DFT results

At the PBEsol level, HfCoSi (F-43m) shows a DOS within ~0.2 eV of EF of 1.451 states/eV per atom, a mean Fermi velocity ⟨vF⟩ of 1.712 10⁵ m/s, a spin polarisation of the electronic states near the Fermi level of -24.13 %, a Hill shear modulus of 50.08 GPa, a VRH-averaged elastic modulus E of 136.5 GPa and a C11 of 265.4 GPa.

At the PBEsol level, MnVSb2 (P-3m1) shows a DOS within ~0.2 eV of EF of 0.884 states/eV per atom, a mean Fermi velocity ⟨vF⟩ of 2.216 10⁵ m/s, a spin polarisation of the electronic states near the Fermi level of 29.54 % and a largest local magnetic moment (spin contribution) of 2.913 μ_B.

At the rev-vdW-DF2 level, CdSiAs2 (P3m1) (on the lattice of PbSiAs2) shows a DOS within ~0.2 eV of EF of 0.356 states/eV per atom and a mean Fermi velocity ⟨vF⟩ of 2.877 10⁵ m/s.

According to PBE+D3(BJ), WVS4 (P-6m2) has a DOS within ~0.2 eV of EF of 0.307 states/eV per atom, a spin polarisation of the electronic states near the Fermi level of -36.99 % and a largest local magnetic moment (spin contribution) of 0.691 μ_B.

At the LDA level, ordered Mg0.5Zn0.5Ni (Fm-3m) (constrained to the MgNi2Sn lattice) shows a DOS within ~0.2 eV of EF of 0.631 states/eV per atom, a mean Fermi velocity ⟨vF⟩ of 4.441 10⁵ m/s, a C11 of 56.27 GPa, a C12 of 64.56 GPa, a C44 of 55.94 GPa and a largest local magnetic moment (spin contribution) of 0.000 μ_B.

At the PBE level, Nb6PtPd (P4/mmm) (on the lattice of W6PtPd) shows a DOS within ~0.2 eV of EF of 1.172 states/eV per atom.

At the AM05 level, zirconium nitride (P63/mmc) shows a DOS within ~0.2 eV of EF of 0.371 states/eV per atom and a mean Fermi velocity ⟨vF⟩ of 4.652 10⁵ m/s.

At the r2SCAN level, rutile vanadium dioxide shows a DOS within ~0.2 eV of EF of 0.435 states/eV per atom, a spin polarisation of the electronic states near the Fermi level of 100 % and a largest local magnetic moment (spin contribution) of 0.879 μ_B.